First-principles data

Within MACE-MPA-0 (machine-learned potential), Cd2Zn3Hg3S6Se2 [P1, triclinic] is found to have an E_f of -0.50 eV per atom.
A two-dimensional structure of TiSn4S5Se5 was studied in HSE06, where its lattice constant a equals 3.704 Å, its b-axis length equals 16.16 Å and its distance between the outermost atomic planes equals 3.202 Å.
Pb3Se2Te [P-3m1] was studied in r²SCAN, where its lattice constant a equals 4.453 Å, its c lattice constant equals 10.89 Å, its mass per unit volume equals 8.052 g/cm³, its nearest-neighbor distance averaged over all atoms equals 3.125 Å and its minimum distance between any two atoms equals 3.101 Å.
V_Hf⁰ in Hf3CrAl3Ge2 [P31m, trigonal] (27-atom cell) was studied in PBEsol, where its mean outward relaxation of the nearest neighbours around the defect equals -0.021 Å and its maximum host-atom displacement Δr_max equals 0.086 Å.
Within PET-OMat-S (machine-learned potential), V_Pb⁰ (site 2 of 6) in Pb6SnS3Se4 [P1, triclinic] (28-atom cell, from the pure elements) is found to have an E_f of 1.44 eV.
Within SOGGA, F_O (site 1 of 4) in Ba2SrCr2O8 [R3m, rhombohedral] (1 in 16) is found to have a near-Fermi-level density of states (DOS, window half-width ≈ 0.4 eV) of 0.352 states/eV per atom, a degree of spin polarisation around E_F of 98.44 %, a cell spin magnetic moment of 5 Bohr magnetons and a largest local magnetic moment (spin contribution) of 1.670 Bohr magnetons.
Within r²SCAN, V_Ti⁰ in TiWSi [Pnma, orthorhombic] (24-atom cell, from the pure elements) is found to have an E_f of 3.75 eV.
Within r²SCAN, Ta2Ru5Rh [Amm2, orthorhombic] is found to have a mass per unit volume of 13.87 g/cm³, a nearest-neighbor distance averaged over all atoms of 2.685 Å, a lattice constant a of 4.360 Å, a b-axis length of 5.535 Å, a c lattice constant of 9.622 Å and a Rh–neighbour distance averaged over the 12 closest atoms of 2.742 Å.
Li substituting for Cr in L12 CrPt3 [Pm-3m] (1 in 8) was studied in r²SCAN, where its substitutional energy equals -0.37 eV.
Within PBEsol, a neutral H vacancy in NaHF2 [Pnnm] (32-atom cell) is found to have a calculated width of the largest electronic gap close to E_F of 5.235 eV and a calculated E_gap (HOMO-LUMO) of 1.586 eV.
Within r²SCAN, the YScAuAg(110) surface [P4mm, tetragonal] (9.7 Å film) is found to have a work function φ of 3.42 eV.
Sn_Co⁰ (9-fold site) in HfCoSn [P-62c, hexagonal] (36-atom cell) was studied in optB86b-vdW, where its near-Fermi-level density of states (DOS, window half-width ≈ 0.4 eV) equals 0.521 states/eV per atom.
Within HSE06, Sc_Hf (8-fold site) in Hf5Sn3 [P6_3/mcm, hexagonal] (1 in 20) is found to have a near-Fermi-level density of states (DOS, window half-width ≈ 0.4 eV) of 0.436 states/eV per atom.
Within vdW-DF2, the (110) surface of Fe5CoPt4 [Pmmm] (4.3 Å film) is found to have a magnetization M of 1.83 μB/atom.
Fe_Be in zinc-blende BeTe (1 in 16) was studied in EV93, where its cell spin magnetic moment equals 3.989 Bohr magnetons and its largest local magnetic moment (spin contribution) equals 3.225 Bohr magnetons.
Sc_Pt⁰ (next to 1 Al, 5 Ga and 3 Sc) in Sc2Pt2Ga3Al [Cm, monoclinic] (32-atom cell, from the pure elements) was studied in PET-OMat-S (machine-learned potential), where its E_f equals 3.18 eV.